First-principles data

With DFT-r2SCAN, we obtain for Cu2ZrO5 in P2_1/c, #14 a volume per atom of 11.2 Å³ per atom.
Calculations on RhVS3 in P3, #143 with r2SCAN+rVV10 yield a volume per atom of 16.6 Å³ per atom.
With DFT-r2SCAN, we obtain for RbV2F6 in Imma, #74 a volume per atom of 15.6 Å³ per atom.
Calculations on Mn6Ni5Cu25 in P4/mmm with DFT-r2SCAN yield a volume per atom of 11.7 Å³ per atom.
Calculations on MgSc2TaS6 in C2/m with r2SCAN+rVV10 yield a volume per atom of 20.1 Å³ per atom.
Calculations on Sr2YSnN3 in Pnma, #62 with DFT-r2SCAN yield a volume per atom of 18.9 Å³ per atom.
With DFT-r2SCAN, we obtain for Ba6Hf3TaMoTcO18 in P4mm, #99 a volume per atom of 14.1 Å³ per atom.
Calculations on Ca3Zr4As3 in Im-3m, #229 with DFT-r2SCAN yield a volume per atom of 24.8 Å³ per atom.
Calculations on CrTh2N4 in I4/mmm, #139 with DFT-PBEsol yield a volume per atom of 12.5 Å³ per atom.
Calculations on MgFeIn4O8 in P2221 with r2SCAN+U yield a volume per atom of 12.7 Å³ per atom.
Calculations on La8Fe4Ti4As3N12S in P4mm, #99 with DFT-r2SCAN yield a volume per atom of 15.9 Å³ per atom.
With DFT-r2SCAN, we obtain for MgTa in P4/nmm a volume per atom of 20.4 Å³ per atom.